First-principles data

[PBEsol+DMFT] ZnCrAlS4 (space group Imma): maximum dynamically screened moment of a d shell in the paramagnetic state = 3.132 μ_B, largest instantaneous d-electron local moment = 3.333 μ_B
[PBEsol+DMFT] CoCuAl3 (space group R3m), neutral missing cobalt atom, 35 atoms per supercell: maximum dynamically screened moment of a d shell in the paramagnetic state = 0.410 μ_B, largest instantaneous d-electron local moment = 1.443 μ_B